crystal	space group	theory	bulk elastic modulus [GPa]
K₂NiC₂₅N(PF₆)F₄	P1, #1	r²SCAN+rVV10	80
CrOsO₄	I4₁md, #109	r²SCAN+rVV10	257
Mn3PdGa8	P4/mmm	r2SCAN meta-GGA	86
Ti2VO6	Ima2	r²SCAN+U	175